PET-OMat-S (machine-learned potential) predicts that monoclinic S4SnV [P2_1/c, #14] (remark: without LO-TO splitting) has a highest optical phonon frequency at Γ of 377 1/cm.